Simulation summary

| Formula | Symmetry | Theory | Remark | Theoretical VBM–CBM gap [eV] |
|---|---|---|---|---|
| Cu₃ZrTeI₅ | P3₁, no. 144 | HSE06 hybrid DFT | - | 1.84 |
| Ca4(O2)F6 | Cmmm | HSE06 hybrid DFT | - | 5.96 |
| LiGaB₂O₅ | Ima2, no. 46 | r2SCAN meta-GGA | - | 5.63 |
| BeGa₂GeN₄ | Pmn2₁, no. 31 | evGW0 | - | 4.55 |
| SbClF6 | C2/m | HSE06 hybrid DFT | - | 4.15 |
| BaCdZnAs2 | Pnma | HSE06+D3 | - | 1.01 |
| LiTlTe₂ | I4̄2d, no. 122 | HSE06 hybrid DFT | - | 1.37 |
| OF2 | Aea2 | r2SCAN0 | - | 7.58 |
| Mg2HgTe3 | I-4m2 | HSE06 hybrid DFT | - | 1.87 |
| Tl₃PbNbO₅ | Cm, no. 8 | HSE06 hybrid DFT | - | 2.39 |
| IrPtP₃S | P2₁, no. 4 | HSE06 hybrid DFT | - | 1.58 |
| NdCrOSe₂ | C2/m, no. 12 | r2SCAN meta-GGA | 4f levels left out | 0.00 |
| Hf₄TeO₁₁ | P1̄, no. 2 | HSE06 hybrid DFT | - | 4.23 |
| Sr₂MgTeO₆ | C2/m, no. 12 | G0W0 with spin-orbit coupling | - | 5.61 |
| Rb2W3O9(TeO3) | P31c | r2SCAN meta-GGA | - | 3.23 |
| Mg₂CdSeS₂ | Cmc2₁, no. 36 | G0W0 with spin-orbit coupling | - | 4.07 |